Computed values

Q: What does r²SCAN+rVV10 give for a Ti atom (in C6H18N3Ti; bonded to 3 N, and to 3 Cu of the surface) of the adsorbed product of the step Ti(NMe2)4 → Ti(NMe2)3* + NMe2* on bare Cu(111) (coverage 1.14 per nm²) (remark: the product may have lower forms)?
A: The Ti–N bond length is 1.90 Å, the shortest Ti–Cu_surf bond distance is 2.70 Å, the length of the longest bond from titanium to surface copper is 3.30 Å and the height along the surface normal, measured from the adsorbate-free slab's topmost heavy atom is 2.6 Å.